Calculated properties

When Cs$_2$NaInBr$_2$Cl$_4$ [I4/mmm] is calculated with r2SCAN+D3(BJ) (remark: doubtful: the cell and its end members may not have kept one structure), the ΔH$_{mix}$ relative to Cs$_2$NaInCl$_6$ (Fm$\bar{3}$m) and Cs$_2$NaInBr$_6$ (Fm$\bar{3}$m) is 5.783 meV per atom. When ε-elemental iron (ε$_{biax}$ = -1.5% in the (11$\bar{2}$0) plane) is calculated with HSE06, the near-Fermi-level density of states (DOS, window half-width ≈ 0.2 eV) is 0.768 states/eV per atom, the mean magnitude of the group velocity on the Fermi surface is 5.482 10⁵ m/s, the E$_{strained}$ − E$_{unstrained}$ is 8.965 meV per atom and the mean in-plane normal stress in the tension-positive convention is -11.39 GPa.